Computed values

We ran DFT (r2SCAN) on the (2 1 1) face of Zr6AuBi [#200] (2 Zr termination above Zr2AuBi) and found that its work function is 3.56 eV.
When N on O's site in Bi2MgO4 [C2/m] (site 4i at 0.17 0 0.81) is calculated with r2SCAN with HSE06 band edges, the charge-state transition level (2+/3+) referenced to the VBM is 0.99 eV and the charge-state transition level (2+/3+) under the CBM is 2.24 eV.